First-principles data

Formula; Symmetry; System; Method; Mean electron mass [electron masses]
monoclinic ordered Hg0.125Zn0.875Se0.5S0.5; Pm; +2% (001) biaxial strain; DFT-PBEsol; 0.11